Calculated properties

optB88-vdW on rev-vdW-DF2 geometries gives an ordered monolayer of the phosphonic acid C6H7O3P (R-PO(OH)2 → RPO3* + H2, R = phenyl) on bare Cu(111) surface (5.21 molecules/nm², 2 per cell) (remark: not checked against measurements; noisy by about 0.05 eV) a work function of the bare surface of 5.08 eV.